Calculated properties

Crystal & Space group & Functional & B0 [GPa] \\
\hline
Be2 Co3 Cu4 Pd1 & P4/mmm & r²SCAN & 175 \\